First-principles data

## AuInTe2 in Pbcn
HSE results
calculated minimum direct energy gap: 1.71 eV
bandgap calculated with spin–orbit coupling (SOC): 1.55 eV
calculated SOC-corrected minimum direct gap: 1.55 eV

## cubic potassium manganese trifluoride
HSE results
calculated energy gap: 5.1 eV